Simulation summary

Formula  Space group  Case  Theory  Result  lab value
ScPb2PS6  Fm-3m, No. 225  -  vdW-DF2  cell volume per atom 24.3 Å³/atom  -
NbPBr  P-6m2, No. 187  -1.5% biaxial strain in the (0001) plane  PBE+D3(BJ)  strain along the (0001) plane normal 0.807 %  -
V2NiP3  C2/m, No. 12  -  PBE  maximum site-projected spin moment 0.000 Bohr magnetons  -
beta-Li2SO4  P21/c  -1.5% uniaxial strain along [010]  MACE-MPA-0 (machine-learned potential)  strain-induced change in total energy 0.507 meV per atom; axial stress under uniaxial loading (tensile positive) -0.863 GPa  -
Fe4PtNi3  C2/m  +1.5% biaxial strain in the (001) plane, other dimensions held  SevenNet-0 (machine-learned potential)  strain-induced change in total energy 5.507 meV per atom; average in-plane stress (σ_xx + σ_yy)/2 (tensile > 0) 4.795 GPa  -
rhombohedral diindium trioxide  -  +3% biaxial strain in the (0001) plane, other dimensions held  PBE0@PBE  computed E_g^dir 2.964 eV  unstrained In2O3 (Ia-3): band gap = 2.6 eV
aluminium nitride  -  +2% biaxial strain in the (0001) plane, other dimensions held  PBEsol  strain-induced change in total energy 12.73 meV per atom; average in-plane stress (σ_xx + σ_yy)/2 (tensile > 0) 9.511 GPa  -
YbAu2In  Fm-3m  -  LDA  density of states within about 0.2 eV of the Fermi energy 1.036 states/eV per atom; average Fermi velocity 3.900 10⁵ m/s  -
β-quartz silicon(IV) oxide  -  +1.5% uniaxial strain along [1-100], other dimensions held  GLLB-SC  conduction-band effective mass 0.56 m_0  SiO2 (amorphous): electron mass = 0.5 m_e (film, tunnelling effective mass, thermally grown thin oxide, Fowler-Nordheim tunnelling)
C36 Laves phase TiCo2  -  -  PBEsol  formation energy per atom -0.35 eV per atom  -
RuCu2Al6  I4/mmm, No. 139  +3% biaxial strain in the (001) plane, other dimensions held  PET-OMAD-S (machine-learned potential)  strain-induced change in total energy 18.44 meV per atom; average in-plane stress (σ_xx + σ_yy)/2 (tensile > 0) 5.664 GPa  -
Al5PAs4  R3m, No. 160  -  r2SCAN  hole effective mass (harmonic mean over directions) 0.294 m_0  -
TaNbC2  P4/mmm, No. 123  -1% biaxial strain in the (110) plane  PBEsol  density of states within about 0.2 eV of the Fermi energy 0.331 states/eV per atom; average Fermi velocity 8.724 10⁵ m/s; strain-induced change in total energy 5.904 meV per atom; average in-plane stress (σ_xx + σ_yy)/2 (tensile > 0) -8.807 GPa  -
Ag3In4Sb  Pm, No. 6  -  r2SCAN  cell volume per atom 23.9 Å³/atom  -
PbSi5C3Ge3  P3m1, No. 156  -  PBEsol  cell volume per atom 15.5 Å³/atom  -
Sc3In2N5  C2/m, No. 12  -2.25% uniaxial strain along [001], other dimensions held  PET-OMat-S+D3(BJ) (machine-learned potential)  strain-induced change in total energy 6.846 meV per atom; axial stress under uniaxial loading (tensile positive) -8.430 GPa  -